Simulation summary

rhombohedral Zn₃GaAlS₆ (space group R3m, rhombohedral) was studied in HISS, where its electron effective mass equals 0.29 m0.
Within mBEEF, cubic Ba₂MgSeO₆ (space group Fm3̄m, cubic) is found to have an electron effective mass of 0.33 m0.